Within rVV10, 4H-silicon carbide (started as P63mc (form 1)) is found to have a structural energy difference relative to the P-6m2 form of -1903 meV atom⁻¹.

CdHgTe2 (R3m) was studied in GGA-PBEsol, where its structural energy difference relative to the P-6m2 form equals -149.1 meV atom⁻¹.

TiCu (R-3m) was studied in DFT-LDA (remark: doubtful: it includes the strain energy of another functional's geometry), where its structural energy difference relative to the P-6m2 form equals 8.92 meV atom⁻¹.

Within PBE+D3(BJ), indium monosulfide (InS) (P63/mmc) is found to have a structural energy difference relative to the P-6m2 form of 0.89 meV atom⁻¹.